Relaxed structures from a DFT study of interstitial O at the C core of the Lomer edge dislocation in SiC (F-43m)

They can include metastable forms and reference structures, such as a clean host or a free molecule. Learned potentials proposed many of the starting structures, and made any amorphous part.

The defect in the dipole's cell (C280OSi280), relaxed in r2SCAN:
561
Lattice="15.3561 -15.482 -1.5404 15.3562 15.482 1.5401 0 0 12.3218" pbc="T T T"
Si 15.309 -13.814 0
C 16.966 -12.722 0
C 13.918 -12.64 0.001
Si 15.754 -9.381 0.007
Si 18.826 -9.446 0.002
Si 12.741 -9.302 0.009
Si 9.706 -9.23 -0.008
C 20.43 -8.367 0.002
C 17.319 -8.298 0.004
C 8.187 -8.194 0
C 11.252 -8.219 -0.003
C 14.281 -8.249 0.006
Si 6.649 -5.159 -0.001
Si 9.725 -5.158 -0.001
Si 12.733 -5.07 -0.001
Si 15.74 -4.976 -0.004
Si 18.821 -4.959 0.003
Si 21.959 -4.928 0.016
Si 25.128 -4.928 0.016
C 8.187 -4.173 -0.001
C 5.177 -4.055 0
C 11.197 -4.055 -0.001
C 14.167 -3.903 -0.002
C 17.228 -3.848 -0.008
C 20.34 -3.82 0.008
C 23.544 -3.786 0.042
C 26.747 -3.82 0.008
Si 7.037 -1.039 0
Si 9.338 -1.039 0
Si 4.172 -0.676 0
Si 12.202 -0.676 0
Si 1.116 -0.577 -0.001
Si 15.258 -0.577 -0.001
Si 18.371 -0.503 -0.008
Si 28.716 -0.503 -0.008
Si 21.574 -0.416 -0.02
Si 25.514 -0.416 -0.02
C 15.061 -14.902 1.54
Si 14.072 -11.554 1.54
Si 17.119 -11.63 1.54
C 18.756 -10.566 1.54
C 15.664 -10.481 1.54
C 12.673 -10.368 1.54
Si 8.187 -7.183 1.54
Si 11.258 -7.194 1.54
Si 14.291 -7.18 1.539
Si 17.327 -7.187 1.541
Si 20.43 -7.223 1.544
C 6.644 -6.173 1.54
C 9.731 -6.172 1.54
C 12.769 -6.121 1.54
C 15.794 -6.069 1.538
C 18.868 -6.081 1.542
C 21.983 -6.07 1.549
Si 8.187 -3.173 1.54
Si 5.249 -3.014 1.54
Si 11.125 -3.014 1.54
Si 14.044 -2.818 1.539
Si 17.104 -2.752 1.537
Si 20.256 -2.684 1.54
Si 26.832 -2.685 1.54
Si 23.544 -2.577 1.545
C 6.771 -2.047 1.54
C 9.604 -2.047 1.54
C 3.927 -1.757 1.54
C 12.448 -1.757 1.54
C 15.469 -1.667 1.539
C 18.568 -1.607 1.535
C 28.519 -1.607 1.535
C 21.77 -1.507 1.54
C 25.317 -1.507 1.54
Si 6.231 1.431 1.54
Si 10.144 1.431 1.54
Si 3.043 1.598 1.54
Si 13.332 1.598 1.54
Si 16.422 1.668 1.54
Si 19.439 1.764 1.539
Si 27.648 1.764 1.539
Si 22.248 2.052 1.523
Si 24.84 2.052 1.523
C 8.187 2.401 1.54
C 4.776 2.651 1.54
C 11.599 2.651 1.54
C 14.765 2.76 1.54
C 17.813 2.842 1.541
C 20.705 3.047 1.542
C 26.382 3.047 1.542
C 23.544 3.278 1.524
Si 6.62 5.93 1.542
Si 9.754 5.93 1.542
Si 12.905 6.035 1.542
Si 15.977 6.101 1.547
Si 18.99 6.18 1.55
Si 22.025 6.252 1.532
C 8.187 7.09 1.543
C 11.3 7.115 1.543
C 14.412 7.184 1.544
C 17.45 7.233 1.546
C 20.478 7.263 1.537
Si 18.997 10.412 1.54
Si 12.91 10.523 1.543
Si 15.991 10.505 1.536
C 14.503 11.634 1.533
C 17.563 11.579 1.539
Si 15.309 -13.814 3.081
C 16.965 -12.722 3.081
C 13.917 -12.64 3.079
Si 15.753 -9.381 3.073
Si 18.825 -9.448 3.079
Si 12.741 -9.301 3.071
Si 9.706 -9.229 3.088
C 20.428 -8.371 3.08
C 17.317 -8.299 3.077
C 8.187 -8.194 3.081
C 11.252 -8.219 3.084
C 14.281 -8.248 3.074
Si 6.65 -5.159 3.081
Si 9.725 -5.159 3.081
Si 12.732 -5.071 3.08
Si 15.736 -4.98 3.08
Si 18.821 -4.955 3.08
Si 21.962 -4.906 3.08
Si 25.125 -4.906 3.08
C 8.187 -4.174 3.081
C 5.178 -4.056 3.081
C 11.196 -4.056 3.081
C 14.164 -3.905 3.08
C 17.221 -3.854 3.081
C 20.34 -3.806 3.08
C 26.747 -3.806 3.08
C 23.544 -3.724 3.08
Si 7.037 -1.039 3.081
Si 9.338 -1.039 3.081
Si 4.173 -0.677 3.081
Si 12.201 -0.677 3.08
Si 1.119 -0.58 3.081
Si 15.255 -0.58 3.08
Si 18.361 -0.515 3.081
Si 28.727 -0.515 3.08
Si 21.55 -0.386 3.08
Si 25.537 -0.386 3.08
C 5.893 0.375 3.08
C 10.481 0.375 3.081
C 2.794 0.515 3.08
C 13.581 0.515 3.08
C 16.669 0.58 3.08
C 19.764 0.673 3.081
C 27.324 0.673 3.08
C 22.726 1.043 3.08
C 24.36 1.043 3.081
Si 8.187 3.566 3.08
Si 4.903 3.755 3.08
Si 11.472 3.754 3.08
Si 14.612 3.852 3.08
Si 17.659 3.927 3.081
Si 20.613 4.095 3.081
Si 26.474 4.095 3.08
Si 23.544 4.247 3.08
C 6.594 4.77 3.081
C 9.78 4.77 3.081
C 12.975 4.916 3.08
C 16.067 5.001 3.081
C 19.058 5.114 3.081
C 22.027 5.25 3.08
C 25.06 5.25 3.08
Si 8.187 8.247 3.085
Si 11.301 8.259 3.085
Si 14.403 8.294 3.081
Si 17.439 8.302 3.079
Si 20.472 8.288 3.08
C 9.748 9.412 3.09
C 12.863 9.4 3.083
C 15.937 9.413 3.078
C 18.961 9.361 3.08
Si 14.627 12.73 3.077
Si 17.687 12.663 3.08
C 16.261 13.815 3.079
C 15.062 -14.896 4.625
Si 17.127 -11.625 4.618
Si 14.1 -11.52 4.598
C 18.761 -10.563 4.62
C 15.683 -10.464 4.609
C 12.692 -10.344 4.602
Si 8.187 -7.183 4.622
Si 11.265 -7.191 4.622
Si 14.291 -7.185 4.619
Si 17.326 -7.19 4.618
Si 20.43 -7.223 4.616
C 6.642 -6.173 4.621
C 9.733 -6.173 4.621
C 12.773 -6.119 4.621
C 15.793 -6.072 4.622
C 18.867 -6.083 4.618
C 21.983 -6.07 4.611
Si 8.187 -3.172 4.621
Si 5.249 -3.014 4.621
Si 11.125 -3.014 4.621
Si 14.044 -2.819 4.621
Si 17.104 -2.753 4.624
Si 20.255 -2.685 4.621
Si 26.832 -2.685 4.621
Si 23.544 -2.577 4.616
C 6.771 -2.047 4.621
C 9.604 -2.047 4.621
C 3.926 -1.757 4.621
C 12.448 -1.757 4.621
C 15.469 -1.667 4.622
C 18.568 -1.607 4.626
C 28.519 -1.608 4.626
C 21.77 -1.507 4.621
C 25.317 -1.507 4.621
Si 6.231 1.431 4.621
Si 10.144 1.431 4.621
Si 3.042 1.597 4.621
Si 13.332 1.597 4.621
Si 16.422 1.668 4.621
Si 19.44 1.764 4.622
Si 27.648 1.764 4.622
Si 22.248 2.052 4.638
Si 24.84 2.052 4.638
C 8.187 2.401 4.621
C 4.775 2.651 4.621
C 11.599 2.651 4.621
C 14.765 2.76 4.621
C 17.813 2.842 4.62
C 20.705 3.047 4.619
C 26.382 3.047 4.619
C 23.544 3.278 4.637
Si 6.62 5.928 4.62
Si 9.755 5.928 4.62
Si 12.906 6.034 4.619
Si 15.977 6.101 4.614
Si 18.99 6.18 4.611
Si 22.025 6.253 4.628
C 8.187 7.086 4.62
C 11.303 7.111 4.62
C 14.413 7.183 4.617
C 17.449 7.234 4.614
C 20.478 7.263 4.624
Si 18.999 10.411 4.62
Si 12.91 10.527 4.621
Si 15.995 10.502 4.621
C 14.509 11.628 4.621
C 17.566 11.577 4.62
C 13.984 -12.575 6.135
Si 21.959 -4.928 6.145
Si 25.128 -4.928 6.145
C 23.544 -3.787 6.119
Si 17.631 3.962 6.138
Si 20.594 4.135 6.136
Si 26.493 4.135 6.136
C 16.048 5.018 6.15
C 19.039 5.138 6.142
Si 15.327 -13.797 6.156
C 16.98 -12.715 6.161
Si 15.758 -9.381 6.156
Si 18.829 -9.446 6.159
Si 12.744 -9.306 6.154
Si 9.715 -9.223 6.166
C 20.432 -8.367 6.159
C 14.283 -8.252 6.159
C 17.321 -8.298 6.159
C 8.187 -8.194 6.163
C 11.26 -8.216 6.162
Si 6.648 -5.159 6.162
Si 9.726 -5.159 6.162
Si 12.735 -5.07 6.162
Si 15.74 -4.979 6.165
Si 18.821 -4.96 6.158
C 8.187 -4.174 6.161
C 5.176 -4.056 6.161
C 11.198 -4.056 6.161
C 14.168 -3.903 6.163
C 17.228 -3.849 6.168
C 20.339 -3.821 6.152
C 26.748 -3.821 6.153
Si 7.037 -1.039 6.161
Si 9.338 -1.039 6.161
Si 4.172 -0.677 6.161
Si 12.203 -0.676 6.161
Si 1.116 -0.577 6.162
Si 15.258 -0.578 6.162
Si 18.371 -0.503 6.169
Si 28.716 -0.503 6.169
Si 21.574 -0.416 6.18
Si 25.514 -0.416 6.18
C 5.893 0.375 6.161
C 10.481 0.375 6.161
C 2.794 0.516 6.162
C 13.581 0.516 6.162
C 16.669 0.586 6.165
C 19.756 0.7 6.182
C 27.332 0.701 6.182
C 22.731 1.023 6.198
C 24.356 1.023 6.198
Si 8.187 3.566 6.161
Si 4.906 3.755 6.161
Si 11.469 3.755 6.161
Si 14.604 3.857 6.158
Si 23.544 4.175 6.221
C 6.595 4.77 6.161
C 9.779 4.77 6.161
C 12.969 4.919 6.16
C 22.046 5.235 6.178
C 25.041 5.236 6.178
Si 8.187 8.247 6.156
Si 11.301 8.259 6.156
Si 14.404 8.291 6.158
Si 17.44 8.296 6.159
Si 20.466 8.291 6.162
C 9.748 9.412 6.152
C 12.863 9.399 6.158
C 15.937 9.41 6.162
C 18.957 9.363 6.161
Si 14.627 12.729 6.164
Si 17.687 12.663 6.162
C 16.261 13.815 6.162
Si 23.544 -2.685 7.64
C 15.033 -14.876 7.701
Si 17.134 -11.622 7.701
Si 14.107 -11.518 7.701
C 18.766 -10.56 7.701
C 15.688 -10.463 7.701
C 12.695 -10.349 7.701
Si 8.187 -7.181 7.701
Si 11.267 -7.19 7.701
Si 14.292 -7.188 7.702
Si 17.328 -7.191 7.701
Si 20.432 -7.222 7.699
C 6.64 -6.173 7.702
C 9.734 -6.173 7.701
C 12.776 -6.119 7.702
C 15.794 -6.075 7.702
C 18.87 -6.084 7.7
C 21.986 -6.068 7.696
Si 8.187 -3.172 7.701
Si 5.246 -3.013 7.702
Si 11.129 -3.013 7.702
Si 14.053 -2.815 7.703
Si 17.125 -2.739 7.712
Si 20.275 -2.709 7.697
Si 26.812 -2.709 7.697
C 6.769 -2.047 7.701
C 9.605 -2.047 7.702
C 3.921 -1.757 7.702
C 12.453 -1.757 7.702
C 15.483 -1.663 7.704
C 18.609 -1.589 7.715
C 21.841 -1.631 7.655
C 25.246 -1.631 7.655
C 28.478 -1.589 7.715
Si 6.232 1.431 7.702
Si 10.142 1.431 7.702
Si 3.049 1.6 7.701
Si 13.326 1.599 7.701
Si 16.404 1.685 7.697
Si 19.341 1.898 7.654
Si 27.747 1.898 7.654
Si 22.079 1.988 7.734
Si 25.008 1.988 7.734
C 8.187 2.4 7.702
C 4.779 2.652 7.702
C 11.595 2.652 7.701
C 14.751 2.767 7.701
C 17.747 2.907 7.675
C 20.654 3.132 7.653
C 26.433 3.132 7.653
Si 6.621 5.931 7.7
Si 9.754 5.931 7.7
Si 12.902 6.036 7.7
Si 15.973 6.101 7.697
Si 18.987 6.176 7.694
Si 22.016 6.259 7.707
C 8.187 7.09 7.699
C 11.299 7.115 7.699
C 14.41 7.183 7.699
C 17.447 7.23 7.699
C 20.471 7.266 7.702
Si 18.995 10.412 7.702
Si 12.91 10.522 7.698
Si 15.991 10.503 7.705
C 14.503 11.633 7.708
C 17.562 11.579 7.703
C 23.544 3.091 7.815
Si 15.327 -13.797 9.246
C 16.98 -12.715 9.242
Si 15.758 -9.381 9.246
Si 18.83 -9.445 9.242
Si 12.744 -9.306 9.248
Si 9.715 -9.223 9.236
C 20.432 -8.366 9.242
C 14.283 -8.252 9.244
C 17.321 -8.298 9.243
C 8.187 -8.194 9.24
C 11.26 -8.216 9.241
Si 6.648 -5.158 9.241
Si 9.726 -5.158 9.241
Si 12.736 -5.07 9.242
Si 15.741 -4.98 9.242
Si 18.824 -4.961 9.242
Si 21.964 -4.926 9.241
Si 25.123 -4.926 9.241
C 8.187 -4.174 9.241
C 5.175 -4.056 9.242
C 11.199 -4.056 9.241
C 14.17 -3.903 9.242
C 17.23 -3.854 9.241
C 20.346 -3.823 9.241
C 23.544 -3.77 9.241
C 26.742 -3.824 9.241
Si 7.035 -1.038 9.241
Si 9.339 -1.038 9.241
Si 4.164 -0.676 9.241
Si 12.21 -0.676 9.241
Si 22.015 -0.672 9.241
Si 25.072 -0.672 9.241
Si 1.092 -0.569 9.242
Si 15.282 -0.569 9.241
Si 18.451 -0.445 9.241
Si 28.636 -0.445 9.241
O 23.544 -0.11 9.241
C 5.89 0.375 9.241
C 10.484 0.375 9.242
C 2.784 0.518 9.242
C 13.59 0.519 9.241
C 16.698 0.606 9.241
C 19.691 0.979 9.241
C 21.282 0.963 9.241
C 25.805 0.963 9.241
C 27.396 0.979 9.241
Si 8.187 3.567 9.241
Si 4.908 3.757 9.241
Si 11.466 3.756 9.241
Si 14.597 3.86 9.241
Si 17.624 3.963 9.241
Si 20.587 4.126 9.241
Si 26.5 4.126 9.241
Si 23.543 4.205 9.241
C 6.597 4.772 9.241
C 9.778 4.772 9.241
C 12.965 4.921 9.241
C 16.043 5.019 9.241
C 19.035 5.133 9.241
C 22.036 5.241 9.241
C 25.051 5.241 9.241
Si 8.187 8.248 9.239
Si 11.298 8.26 9.24
Si 14.402 8.29 9.241
Si 17.439 8.294 9.242
Si 20.463 8.292 9.242
C 9.745 9.414 9.236
C 12.861 9.398 9.24
C 15.937 9.407 9.242
C 18.955 9.363 9.242
Si 17.678 12.666 9.243
C 16.248 13.819 9.245
C 13.984 -12.575 9.267
Si 14.606 12.743 9.252
Si 22.079 1.988 10.749
Si 25.008 1.988 10.749
C 23.544 3.091 10.668
C 15.062 -14.896 10.778
Si 17.128 -11.624 10.785
Si 14.1 -11.52 10.805
C 18.763 -10.562 10.783
C 15.683 -10.464 10.793
C 12.692 -10.344 10.801
Si 8.187 -7.182 10.78
Si 11.265 -7.191 10.781
Si 14.291 -7.186 10.784
Si 17.328 -7.191 10.784
Si 20.432 -7.222 10.784
C 6.642 -6.173 10.781
C 9.733 -6.173 10.781
C 12.774 -6.119 10.782
C 15.794 -6.074 10.782
C 18.87 -6.083 10.784
C 21.985 -6.068 10.787
Si 8.187 -3.172 10.781
Si 5.246 -3.013 10.781
Si 11.128 -3.013 10.781
Si 14.053 -2.815 10.78
Si 17.125 -2.738 10.771
Si 20.276 -2.709 10.785
Si 23.544 -2.685 10.842
Si 26.812 -2.709 10.785
C 6.769 -2.047 10.781
C 9.605 -2.047 10.781
C 3.921 -1.757 10.781
C 12.453 -1.757 10.781
C 15.483 -1.663 10.779
C 18.609 -1.589 10.767
C 21.841 -1.631 10.828
C 25.246 -1.631 10.827
C 28.478 -1.589 10.767
Si 6.232 1.431 10.781
Si 10.142 1.431 10.782
Si 3.049 1.6 10.782
Si 13.326 1.6 10.782
Si 16.403 1.685 10.786
Si 19.34 1.898 10.829
Si 27.747 1.898 10.829
C 8.187 2.401 10.781
C 4.78 2.652 10.782
C 11.595 2.652 10.782
C 14.751 2.767 10.782
C 17.747 2.907 10.807
C 20.654 3.132 10.829
C 26.433 3.132 10.829
Si 6.622 5.931 10.782
Si 9.753 5.931 10.782
Si 12.901 6.036 10.783
Si 15.973 6.101 10.786
Si 18.987 6.176 10.788
Si 22.016 6.259 10.776
C 8.187 7.091 10.782
C 11.298 7.116 10.782
C 14.409 7.183 10.784
C 17.447 7.229 10.784
C 20.471 7.266 10.781
Si 18.994 10.412 10.782
Si 12.907 10.52 10.782
Si 15.99 10.502 10.782
C 14.501 11.628 10.782
C 17.561 11.578 10.782
C 5.894 0.375 12.322
C 10.481 0.375 12.322
C 2.794 0.516 12.321
C 13.581 0.516 12.321
C 16.669 0.586 12.318
C 19.756 0.7 12.301
C 27.332 0.701 12.301
C 22.731 1.023 12.285
C 24.356 1.023 12.285
Si 8.187 3.567 12.322
Si 4.906 3.756 12.322
Si 11.468 3.756 12.322
Si 14.603 3.858 12.325
Si 17.631 3.962 12.345
Si 20.594 4.134 12.347
Si 26.493 4.135 12.347
Si 23.544 4.175 12.262
C 6.596 4.772 12.322
C 9.779 4.772 12.322
C 12.968 4.92 12.323
C 16.047 5.018 12.333
C 19.039 5.138 12.341
C 22.046 5.235 12.305
C 25.041 5.235 12.305
Si 8.187 8.248 12.325
Si 11.299 8.26 12.324
Si 14.403 8.291 12.324
Si 17.44 8.296 12.324
Si 20.466 8.291 12.321
C 9.745 9.414 12.327
C 12.861 9.399 12.324
C 15.937 9.408 12.322
C 18.957 9.363 12.322
Si 14.605 12.744 12.311
Si 17.678 12.667 12.32
C 16.248 13.819 12.319
